fluorine-passivated β-Ga2O3(010) with 11.6 fluorine atoms per nm², ligand transfer F* + SiHCl(CH3)2 → H* + SiFCl(CH3)2, which hands H to a top Ga atom (originally bonded to 3 F and 2 O), surface unit cell of 1.37 nm² by r²SCAN+rVV10 (remark: the surface is metastable, as it has a lower form) -> H-Ga separation at the saddle point (bond formed in the reaction) 1.59 Å, Si-F separation at the saddle point (bond formed in the reaction) 2.00 Å, interatomic Si-H distance in the activated complex (bond cleaved by the reaction) 1.74 Å, F–Ga distance at the saddle point, shorter of two bonds broken by the reaction 1.84 Å, F-Ga distance at the transition state, a bond that the reaction breaks, longer of two 2.90 Å, lower bound on the imaginary frequency of the first-order saddle point 84 1/cm